Calculated properties

According to RPBE, one Ti atom adsorbed on the Ir(111) slab with an applied equibiaxial tensile strain of 1.5% (remark: the same calculation in r2SCAN+rVV10 missed its lab check on metal adatoms) has an adsorption energy from the free atom (negative if bound) of -6.249 eV.

At the PBEsol + Kubo-Greenwood level, chemical (antisite) disorder in Cr3Si (No. 223) (LRO parameter S = 0.75 (S = 1 ordered, S = 0 random), ferromagnetic starting moments, static lattice, direction-averaged, two-current model with spin channels in parallel) (remark: not checked against measurements; spin mixing could raise it) shows a residual resistivity of 99.8 μΩ cm.